Calculations on F diffusion along the coincidence interface of Cu(111) with bcc Ta(110) (heterointerface cell of 14:10 surface cells at 10.2°, Ta lattice strained to fit by 3.1% and -2.7%) with GGA-PBEsol (remark: the same calculation in r2SCAN missed its lab check; an idealized interface) yield an E_m of the F–vacancy complex on Cu sites, ∥ [1̄01] of 1.58 eV, an E_m of the F–vacancy complex on Cu sites, ∥ [12̄1] of 1.58 eV, an interstitial F migration energy along [1̄01] of 1.39 eV and an interstitial F migration energy along [12̄1] of 1.39 eV.